Simulation summary

crystal, space group, case, theory, remark, result
Co1 Li2 Mn1, P4/mmm, -, r²SCAN, -, density of states within about 0.2 eV of the Fermi level 0.518 states/eV per atom; mean Fermi velocity 3.827 10⁵ m/s; spin polarisation near the Fermi level -41.61 %; largest spin moment on one atom 3.860 μB
Co4 Mo2 Nb1 Ta1, P-4m2, -, r²SCAN, -, density of states within about 0.2 eV of the Fermi level 1.292 states/eV per atom
γ-TiCu, -, [001]–[100] shear strain: +1.5%, MS1, -, density of states within about 0.2 eV of the Fermi level 0.584 states/eV per atom; mean Fermi velocity 3.783 10⁵ m/s
Ge3 Li4 Sr1, P4/mmm, -, MS-PBEl, -, density of states within about 0.2 eV of the Fermi level 0.456 states/eV per atom
Ag2 Ba3 P4, C2/m, -, r²SCAN, doubtful, density of states within about 0.2 eV of the Fermi level 0.301 states/eV per atom
Al1 Pd2 Y1, P6_3/mmc, "biaxial ε_∥ = +1%, (0001) plane", vdW-DF2, -, density of states within about 0.2 eV of the Fermi level 0.541 states/eV per atom
Rh4CoAl5, P4/mmm, -, DFT-LDA, -, density of states within about 0.2 eV of the Fermi level 0.284 states/eV per atom; largest spin moment on one atom 0.053 μB
InScPt2Ga2, P-3m1, at 5 GPa, DFT-LDA, -, density of states within about 0.2 eV of the Fermi level 0.440 states/eV per atom
Ni3Ag2In, C2, -, OFR2, -, density of states within about 0.2 eV of the Fermi level 0.862 states/eV per atom
As2 B2 Ga1 Sb1, Imm2, "biaxial ε_∥ = +0.5%, (100) plane", HSE, -, density of states within about 0.2 eV of the Fermi level 0.041 states/eV per atom
Pd4InGa5, Cm, +2.25% shear strain between [010] and [100], GGA-PBEsol, -, density of states within about 0.2 eV of the Fermi level 0.287 states/eV per atom; energy relative to the unstrained cell 0.947 meV/atom; shear stress 0.904 GPa
Ir1 Ni5, C2/m, [001] axis strained uniaxially by +1.6%, r²SCAN, -, density of states within about 0.2 eV of the Fermi level 1.158 states/eV per atom; spin polarisation near the Fermi level -66.19 %; largest spin moment on one atom 0.860 μB
Al2 Co3 Si1, P-3m1, -, MS1, -, density of states within about 0.2 eV of the Fermi level 0.326 states/eV per atom; spin polarisation near the Fermi level 55.34 %; largest spin moment on one atom 0.659 μB
RhPdBi, P4/nmm, -, SCAN+rVV10, -, density of states within about 0.2 eV of the Fermi level 0.324 states/eV per atom
Ir2 Pt2 Rh3, C2/m, -, vdW-DF2, -, density of states within about 0.2 eV of the Fermi level 1.395 states/eV per atom
Hf4C3O, R-3m, -, DFT-LDA, -, density of states within about 0.2 eV of the Fermi level 0.285 states/eV per atom